* clean W(110) vs. a-Si3N4 bearing 4.3 NH2/nm² and 4.3 NH/nm², initial uptake of MoCl5 after the inhibitor 1,2,4-triazole (100 Pa; a full layer wherever it stays), P_prec = 10 Pa: transition-state theory on rev-vdW-DF2//r2SCAN+rVV10 (no better than guessing on published processes) (remark: this method missed its lab check on sticking probabilities; first steps on ideal surfaces, not a film's selectivity; one patch of a glass that a learned potential made; the slab has a lower form; this approach missed its lab check on selectivity; uptake on Si3N4 may be too high; uptake on W(110) may be too high) log10(R_W(110)/R_Si3N4) for uptake at 250 °C 0.0, log10(R_W(110)/R_Si3N4) for uptake at 400 °C 0.5